We ran r2SCAN-D4//ωB97X-D3(BJ) on the gas-phase formation of Rh(CH3)4F2 and Al(CH3)2F from Rh(CH3)3F3 and Al(CH3)3 via ligand exchange (remark: not checked against measurements; a species has a lower, rearranged form) and found that its heat of reaction ΔH at 298 K is -152.1 kJ/mol.

We ran optB88-vdW on rev-vdW-DF2 geometries on an ordered monolayer of the carboxylic acid C11H5F17O2 (R-COOH → RCOO* + H*, R = 1H,1H,2H,2H-perfluorodecyl, H* on a surface anion) on bare tetragonal SrTiO3(001), TiO2-ended (3.3 molecules per nm², 1 per cell) (remark: this kind of calculation missed its lab check; such changes were mostly too negative) and found that its Φ_coated − Φ_uncoated (step in E_vac at zero band bending) is 0.88 eV.